{"compound": "ScRhGa", "space_group": "P-6m2", "method": "HSEsol+SOC", "average DOS within approximately ±0.2 eV of the Fermi level [states/eV per atom]": 0.407, "average Fermi velocity [10⁵ m/s]": 6.027}
{"compound": "CrSiTe3", "space_group": "R-3", "system": "+1.6% uniaxial strain along [1-100]", "method": "rVV10", "lowest zone-center optical phonon frequency (negative if imaginary) [cm^-1]": 75.43}
{"compound": "SrSnO3", "space_group": "Cmcm", "system": "on the lattice of CaSnO3", "method": "r2SCAN meta-GGA", "mean distance to the closest neighbouring atom [Å]": 2.128, "⟨d⟩ from the Sr site to its 8 NNs [Å]": 2.520}
{"compound": "LiScSTe", "space_group": "Cc", "method": "SevenNet-l3i5 (machine-learned potential)", "V/N [A^3/atom]": 28.4}
{"compound": "Ti3Zr3Au2", "space_group": "R32", "method": "PET-MAD-S 1.6 (machine-learned potential)", "ΔE_f [eV/atom]": -0.34}
{"compound": "Y4AlGaSi4", "space_group": "C2/m", "method": "DFT (PBEsol)", "longitudinal sound velocity v_l (polycrystalline) [km/s]": 6.025, "polycrystalline shear wave velocity [km/s]": 3.555, "θ_D^el [K]": 433.1}
{"compound": "ScBiAl2O6", "space_group": "R3", "method": "DFT (PBEsol)", "bulk elastic modulus [GPa]": 169}
{"compound": "BaCa3Te4", "space_group": "Cmmm", "method": "SevenNet-l3i5+D3(BJ) (machine-learned potential)", "isotropic shear modulus μ (Hill approximation) [GPa]": 18.36, "E_VRH [GPa]": 47.63, "Poisson's ratio ν_H in the Hill approximation": 0.297, "longitudinal sound velocity v_l (polycrystalline) [km/s]": 3.689, "polycrystalline shear wave velocity [km/s]": 1.981, "θ_D^el [K]": 203.1}
{"compound": "half-Heusler TiIrAs", "space_group": "F-43m", "method": "r2SCAN meta-GGA", "remark": "doubtful", "effective mass of electrons [m₀]": 0.24}
{"compound": "RbMg4P2Bi", "space_group": "R-3m", "method": "PET-MAD-S 1.6 (machine-learned potential)", "isotropic shear modulus μ (Hill approximation) [GPa]": 23.21, "E_VRH [GPa]": 57.39, "C11 [GPa]": 73.98, "C12 [GPa]": 27.92, "C13 [GPa]": 16.78, "C33 [GPa]": 59.68}
{"compound": "La4CuIn3", "space_group": "Pmm2", "method": "r2SCAN meta-GGA", "a [Å]": 4.596, "unit-cell edge length b [Å]": 4.796, "unit cell dimension c [Å]": 11.28, "crystallographic density D_x [g/cc]": 6.439, "mean distance to the closest neighbouring atom [Å]": 2.992, "shortest La–X distance (X in the first shell) [Å]": 3.027}
{"compound": "Ag2HfBr2Cl4", "space_group": "C2/m", "method": "rVV10", "largest normal-mode wavenumber at the simulation cell's Brillouin-zone center [cm^-1]": 286.8, "ΔE_mix vs. P-31m Ag2HfCl6 and P-31m Ag2HfBr6 [meV per atom]": -1.798}